Calculations on a nitrogen interstitial in monoclinic AlAu (space group P21/m) (beta = 92°) with GGA-PBEsol (remark: not checked against measurements; a lower pair with a displaced host atom isn't counted) yield a formation energy relative to that of N's most stable site (extreme Au-rich limit, where a native defect costs no energy) of 0.62 eV, a formation energy relative to that of N's most stable site (extreme Al-rich limit, where a native defect costs no energy) of 1.58 eV and a formation energy relative to that of N's most stable site (chemical potentials midway between their two extremes) of 1.10 eV. Calculations on a pair made of a nitrogen interstitial and a vacancy on the lutetium sublattice in cubic Al2Lu (space group Fd-3m) with GGA-PBEsol (remark: not checked against measurements) yield a formation energy relative to that of N's most stable site (extreme Al-rich limit, where a native defect costs no energy) of 1.14 eV, a formation energy relative to that of N's most stable site (extreme Lu-rich limit, where a native defect costs no energy) of 3.18 eV and a formation energy relative to that of N's most stable site (chemical potentials midway between their two extremes) of 2.16 eV. With RPBE, we obtain for a pair made of a nitrogen interstitial and a vacancy on the nickel sublattice in orthorhombic Al3Ni (space group Pnma) (remark: not checked against measurements; a lower pair with a displaced host atom isn't counted) a formation energy relative to that of N's most stable site (extreme Al-rich limit, where a native defect costs no energy) of 0.00 eV, a formation energy relative to that of N's most stable site (extreme Ni-rich limit, where a native defect costs no energy) of 0.94 eV and a formation energy relative to that of N's most stable site (chemical potentials midway between their two extremes) of 0.09 eV. Calculations on a pair made of a nitrogen interstitial and a vacancy on the tungsten sublattice in hexagonal Al5W (space group P6322) with r²SCAN (remark: not checked against measurements) yield a formation energy relative to that of N's most stable site (extreme Al-rich limit, where a native defect costs no energy) of 0.96 eV, a formation energy relative to that of N's most stable site (extreme W-rich limit, where a native defect costs no energy) of 3.62 eV and a formation energy relative to that of N's most stable site (chemical potentials midway between their two extremes) of 2.29 eV. With r²SCAN, we obtain for interstitial N next to a vacancy of V in Al3V (space group I4/mmm) (D022 structure) (remark: not checked against measurements) a formation energy relative to that of N's most stable site (extreme Al-rich limit, where a native defect costs no energy) of 0.00 eV, a formation energy relative to that of N's most stable site (extreme V-rich limit, where a native defect costs no energy) of 1.59 eV and a formation energy relative to that of N's most stable site (chemical potentials midway between their two extremes) of 0.39 eV. With RPBE, we obtain for a pair made of a nitrogen interstitial and a vacancy on the yttrium sublattice in cubic Al2Y (space group Fd-3m) (remark: not checked against measurements) a formation energy relative to that of N's most stable site (extreme Al-rich limit, where a native defect costs no energy) of 0.51 eV, a formation energy relative to that of N's most stable site (extreme Y-rich limit, where a native defect costs no energy) of 2.84 eV and a formation energy relative to that of N's most stable site (chemical potentials midway between their two extremes) of 1.67 eV. Calculations on interstitial N next to a vacancy of Al in HfAl (space group Cmcm) (in a hole beside the vacant site) with GGA-PBEsol (remark: not checked against measurements; a lower pair with a displaced host atom isn't counted) yield a formation energy relative to that of N's most stable site (extreme Hf-rich limit, where a native defect costs no energy) of 1.04 eV, a formation energy relative to that of N's most stable site (extreme Al-rich limit, where a native defect costs no energy) of 2.20 eV and a formation energy relative to that of N's most stable site (chemical potentials midway between their two extremes) of 1.62 eV.